First-principles data

Compound  Space group  Case  Functional  Maximum local spin moment [μB]
CoI2O6 (100)  P21, no. 4  d_slab = 10.8 Å  HSE12  2.731